{"formula": "BiInNb₃", "sg": "Pmma, #51", "xc": "r2SCAN+rVV10", "theoretical band gap [eV]": 0.00}
{"formula": "Be₂B", "sg": "I4/mcm, #140", "xc": "r²SCAN", "theoretical band gap [eV]": 0.00}